DFT results

[DFT-LDA] TiNiAl₂(110) surface (P4/mmm, tetragonal), 8.0 Å slab (remark: doubtful: it includes the strain energy of another functional's geometry): surface energy = 1.99 J/m2
[r2SCAN meta-GGA] Cs₂ZnP₂Se₆ (P1̄, triclinic), Cl_Se center (site 1 of 6), on 1 of 24 sublattice sites: net spin moment of the cell = 1.002 μB, largest spin moment on one atom = 0.200 μB
[HSE06 hybrid DFT] MgAu₆Ag (P6̄m2, hexagonal): density of states within about 0.4 eV of the Fermi level = 0.250 states/eV per atom
[LDA (VWN)] Zr₃VTe₈ (R3̄m, rhombohedral), Bi_Te center (next to 1 V and 2 Zr), on 1 of 16 sublattice sites: density of states within about 0.4 eV of the Fermi level = 0.580 states/eV per atom, spin polarisation near the Fermi level = 27.79 %, net spin moment of the cell = 2.392 μB, largest spin moment on one atom = 1.496 μB
[PBEsol+DMFT] SrNiSi₃(100) surface (I4mm, tetragonal), 6.2 Å slab: theoretical band gap = 0.00 eV
[r2SCAN meta-GGA] Zr₃MoC₂N₂(010) surface (Cm, monoclinic), 8.0 Å slab: surface energy = 2.74 J/m2
[EAM (force field)] NiCu (P63/mmc), (10-10) surface, 4.3 Å film: surface energy = 2.74 J/m2
[MACE-MPA-0 (machine-learned potential)] ordered Cs₀.₇₅Rb₀.₂₅ScS₂ (R3m, rhombohedral): elastic Debye temperature = 295.3 K
[HSEsol] Ti₆C₂O(001) surface (P4₂/mnm, tetragonal), 13.7 Å slab: density of states within about 0.2 eV of the Fermi level = 0.448 states/eV per atom
[r2SCAN meta-GGA] BaLaTe2 (R-3m), (10-10) surface, 6.7 Å film: density of states within about 0.2 eV of the Fermi level = 0.761 states/eV per atom
[HSE06 hybrid DFT] HfAu₅ (C2/m, monoclinic), V_Au× center (site 3 of 3), 36 atoms per supercell: density of states within about 0.4 eV of the Fermi level = 0.357 states/eV per atom
[r2SCAN meta-GGA] MgCu₂(101̄0) surface (P6₃/mmc, hexagonal), 8.5 Å slab: density of states within about 0.2 eV of the Fermi level = 0.380 states/eV per atom
[DFT (PBEsol)] Sr₂Pd₃InSn₄ (P4̄m2, tetragonal), V_Sn× center (site 1 of 3), relative to the pure elements, supercell of 30 atoms: defect formation energy = 1.99 eV
[DFT (PBEsol)] TaMnFeSn(110) surface (F4̄3m, cubic), 10.7 Å slab: largest spin moment on one atom = 2.910 μB
[r2SCAN meta-GGA] BaGa₂Si₂(110) surface (Cmcm, orthorhombic), 11.9 Å slab (remark: doubtful): density of states within about 0.2 eV of the Fermi level = 0.278 states/eV per atom
[HSE06 hybrid DFT] Sc₂VNi₉ (P4/mmm, tetragonal): density of states within about 0.4 eV of the Fermi level = 0.317 states/eV per atom